- palladium nickel silicide PdNiSi2 [P2_1/m, #11], (001)-oriented surface, 5.8-Å-thick slab: MACE-MPA-0 (machine-learned potential) surface energy 1.49 J/m2